First-principles data

r²SCAN + spin-orbit coupling + Boltzmann transport with a constant mean free path predicts that CsCl-type LiHg (Pm-3m, no. 221) (relaxed using the r2SCAN functional) (remark: the same calculation in r2SCAN missed its lab check) has a normal Hall coefficient at 295 K (low field, negative for n-type conduction) of -0.456 ×10⁻¹⁰ m³/C.
HSE06 ΔSCF on r²SCAN geometries gives an O atom (of a hydroxyl; neighbours Ga at 1.86 Å (which has 4 O), In at 2.19 Å (6 O); H at 0.992 Å; 0.99 Å from the defect) at an O vacancy holding two H (charge +2; as one H on metal and a hydroxyl; the missing O was bonded to 1 In and 2 Ga; nearest metals Ga at 1.7 Å, Ga at 2.2 Å, In at 2.4 Å, In at 3.2 Å and Ga at 3.4 Å) in non-crystalline In-Ga oxide of metal composition In:Ga = 3:1 (remark: a learned potential made the glass; includes a lasting rearrangement of the glass; without the cell's charged background, about 0.2 eV higher per unit of positive charge) a XPS chemical shift ΔEb of the O 1s level relative to its mean in the defect-free film of 1.71 eV.
HSE06 on r²SCAN geometries predicts that a Ga atom (bonded to 5 O; 3.55 Å from the defect) at interstitial H (charge -1; as a hydroxyl; nearest metals Zn at 2.3 Å, Zn at 2.6 Å, Zn at 2.6 Å, In at 2.7 Å and Zn at 2.9 Å) in a-InGaZnO4 model prepared by cooling at 3 K/ps (remark: such values missed their lab check; a learned potential made the glass; metals trap two of the electrons, and in HSE06 such forms are almost never as stable as charge +1; includes a lasting rearrangement of the glass) has a ⁷¹Ga quadrupole coupling constant (C_Q) of -12.9 MHz.
PBEsol gives Te diffusion along the Σ5(210)[001] STGB in fcc Ag (remark: the same calculation in r2SCAN missed its lab check) an energy of substitutional Te above the most favourable Te configuration there of 0.00 eV, an energy of the Te_Ag–v_Ag pair above the most favourable Te configuration there of 0.20 eV and an energy of interstitial or interstitialcy Te above the most favourable Te configuration there of 0.18 eV.
HSE06 on r²SCAN geometries predicts that an O atom (bonded to 2 In and 2 Ga; 3.19 Å from the defect) at interstitial H (charge -1; as a hydroxyl; nearest metals In at 2.4 Å, In at 2.6 Å, In at 2.7 Å, In at 2.8 Å and Ga at 3.1 Å) in amorphous In-Ga oxide (In:Ga = 2:1) (remark: such values missed their lab check; a learned potential made the glass; metals trap two of the electrons, and in HSE06 such forms are almost never as stable as charge +1) has a C_Q(¹⁷O) of 2.34 MHz.
LDA gives layered hexagonal (held flat) Zn0.67Mg0.33O with Ga on 12.5% of the cation sites and compensating vacancies on 6.25% of the cation sites (stress-free, one quasi-random Zn23Mg16Ga6O48 cell) (remark: not checked against measurements) an energy difference from the wurtzite phase, E − E_wurtzite of 3.2 meV per formula unit.
ωB97M-V//ωB97X-D3(BJ) predicts that the gas-phase dissociation AlBr3(CO)⁻ → AlBr2(CO)⁻ (as loosely held pieces) + Br (remark: not checked against measurements) has an energy change on dissociation at 0 K of 3.59 eV.
r²SCAN+rVV10 predicts that the reaction 1/2 Br2(g) → Br(surface) on Al(110) slab, initially bare, with Br surface coverage of 1.1 atoms per square nanometre (surface area of 0.90 nm² per cell) (remark: this method missed its lab check) has a mean reaction energy between zero coverage and this coverage of -2.21 eV.
r2SCAN predicts that the Fe–Si complex (Fe_{Ga}–Si_{Ga}) in gallium nitride (charge +1, C1 symmetry, local vibrational mode: the 3rd highest of 7) (remark: may lie within the host's longitudinal optical band) has a proportion of the vibrational mode's kinetic energy carried by an N neighbour 1.78 Å away from the Si of the defect (greater share of 2 such neighbours) of 0.43, a fraction of the mode's kinetic energy on an N atom 1.78 Å from the defect's Si (smaller fraction of 2 such atoms) of 0.26, a proportion of the vibrational mode's kinetic energy localised on the silicon of the defect of 0.12 and a fraction of the mode's kinetic energy on one N atom 1.77 Å from the defect Si atom of 0.03.
rev-vdW-DF2//r²SCAN+rVV10 gives the reaction Si-H* + Mo(NMe2)4 → Si-Mo(NMe2)3* + HNMe2 (Mo(NMe2)4 = tetrakis(dimethylamido)molybdenum) on Si(100)-(2×1):H with one H per dimer atom (A = 1.18 nm² per cell) (remark: not checked against measurements) a ΔE, separated reactants → separated products of -0.50 eV.
rev-vdW-DF2//r²SCAN+rVV10 predicts that the reaction [C6H6N]* + MoCp2H2 → H* + [C6H6N]MoH(C5H5)2 (MoCp2H2 = bis(cyclopentadienyl)dihydridomolybdenum) at a full inhibitor layer of aniline (bound by aniline + OH* → C6H6N* + H2O; 4.5 per nm²), less one molecule per cell, on OH-terminated amorphous Al2O3 (7.2 OH nm⁻²) (A = 1.11 nm² per cell) (remark: not checked against measurements; one patch of a glass that a learned potential made; the slab has a lower form) has a ΔE, separated reactants → separated products of 1.46 eV.
LAK on r²SCAN geometries predicts that crystalline InGaZnO4 (R3m) at a substitutional La doping level of 3.1×10²¹/cm³ (Zn-site fraction 25%) (Ga/Zn layer-ordered crystal, periodic neutral dopants, pristine r2SCAN cell, no SOC) (remark: the same calculation in HSE06 missed its lab check) has a ΔEBM (pristine host, rigid-band model, equal electron density) of 1.960 eV, a m*_opt (undoped host, rigid bands, same electron concentration) of 0.646 m₀ and an unscreened plasma energy of the undoped host in the rigid-band approximation at the same electron concentration of 2.56 eV.
DD-RSH-CAM predicts that W in an interstitial position (W_{i}) in B-tantalum pentoxide (C2/c, no. 15) (remark: a lower state may be missing; an unsure finite-size correction; this method missed its lab check on levels) has a zero-phonon energy for hole capture at a centre of charge +5 of 3.09 eV, a lattice reorganization energy λ (h⁺ capture, initial q = +5) of 1.23 eV, an average phonon energy ⟨ħω⟩ for hole trapping at a defect of charge +5 of 82 meV, a lower bound on the electron–phonon coupling strength (Huang–Rhys S) for hole capture at defect charge +5 of 15.0, a classical barrier ΔEb for non-radiative hole capture in the +5 charge state of 0.70 eV and a peak emission energy Eem for hole capture at charge +5 (if radiative) of 1.86 eV.
r²SCAN on r²SCAN+rVV10 geometries gives an N atom (in C5H15N2Si; bonded to 2 C and Si) of reacted SiMe2(NMe2)2 (split into C5H15N2Si (on Mo) and CH3 (on Mo)) on bare (110)-oriented molybdenum surface (θ = 0.89 nm⁻²) (remark: other products may be lower) a Bader atomic charge q(N) in the electronic ground state of -1.54 e.
r²SCAN + defect scattering theory gives Sb in an interstitial position (Sb_{i}) in cubic cobalt disilicide (Fm-3m, no. 225) (remark: not checked against measurements; may not be converged with the cell's size) a residual resistivity increase per at.% of defects, dilute limit of 8.69 μΩ cm per at.%.
optB88-vdW//rev-vdW-DF2 predicts that Ru(C6H6)(chd) adsorbed on Ru(0001) precovered with 3.8 CO per nm² (1.59 nm² cell, chd: 1,3-cyclohexadiene) (remark: the same calculation in rev-vdW-DF2 missed its lab check on clean surfaces) has a surface binding energy of the adsorbate, Eb (negative if bound) of -1.99 eV and an adsorption energy difference from the bare surface (positive if weaker) of -0.34 eV.
LAK on r²SCAN geometries predicts that an O atom (bonded to 3 Ga; to 4 Ga without the defect; 3.32 Å from the defect) at interstitial H (charge +1; as a hydroxyl; nearest metals Ga at 2.5 Å, Ga at 2.6 Å, Ga at 2.9 Å, Ga at 3.0 Å and Ga at 3.3 Å) in amorphous-phase Ga2O3 (remark: such values missed their lab check; a learned potential made the glass) has a C_Q(¹⁷O) of 2.65 MHz.
harmonic transition-state theory on rev-vdW-DF2 predicts that the reaction CH3CCH* → CH3CC* + H* on Si-terminated Mo3Si(110) (remark: this method missed its lab check on barriers) has a decadic logarithm of the forward rate coefficient in s⁻¹ at 200 °C of 3.5, a decadic logarithm of the forward rate coefficient in s⁻¹ at 300 °C of 5.2, a decadic logarithm of the forward rate coefficient in s⁻¹ at 400 °C of 6.4, a log10 of the backward rate constant in site⁻¹ s⁻¹ at 300 °C and unit coverages of 9.7 and a log10 of the reaction probability per gas-surface collision at 300 °C of 0.0.
scalar-relativistic PBE0 predicts that a single gas-phase pair of neutral As and Ag atoms (lowest unrestricted SCF solution located) (remark: unlike r2SCAN's) has a net number of unpaired electrons at 0.3 Å of 2.
r²SCAN+rVV10 predicts that an N atom (bonded to 3 C and Al) of intact adsorbed AlH3(NEtMe2) on SiO2(101) (α-cristobalite, single SiOH: 4.9 nm⁻²) (θ = 0.61 nm⁻²) has a shortest N-C bond distance of 1.47 angstrom, a longest N-C bond distance of 1.49 angstrom, a bonded N–Al distance of 2.12 angstrom and a height above the topmost non-hydrogen atom of the adsorbate-free surface of 3.0 angstrom.
r2SCAN gives an O atom (bonded to 2 In and 1 Ga at 1.81 to 2.18 Å) in amorphous In-Ga-Zn oxide (In:Ga:Zn = 1:3:2) (defect-free, quenched sample 2) (remark: such values missed their lab check; a learned potential made the glass) a C_Q(¹⁷O) of 3.65 MHz and an asymmetry parameter of the nuclear quadrupole interaction of 0.61.
r²SCAN+rVV10 gives a polar tetragonal (P4mm) KNbO3(001) slab between the (001) faces of two short-circuited silver electrodes (16 cation planes thick, ending in NbO2 below and KO above, fcc Ag strained to fit the film, abrupt single-domain model, polarized toward the top interface, reached by spontaneous reversal from the opposite polarity, planes counted from the interface that the polarization points away from) (remark: not checked against measurements) an avg. cation Bader charge, cation plane no. 13 of 2.83 e, an avg. cation Bader charge, cation plane no. 14 of 0.84 e, an avg. cation Bader charge, cation plane no. 15 of 2.81 e and an avg. cation Bader charge, cation plane no. 16 of 0.82 e.
ωB97M-V//ωB97X-D3(BJ) gives gaseous MnS2 (name: manganese disulfide) (remark: spin-contaminated) a spin multiplicity of the ground state of 4.
a collision-limit estimate on PBE0-D3(BJ) with Lindemann falloff predicts that the gas-phase reaction Si(CH3)3(OH) → Si(CH3)2(OH) + CH3 (remark: not checked against measurements) has a log10 of the upper-bound first-order rate constant (s⁻¹) at 300 °C under 100 Pa of N2 of -15.5.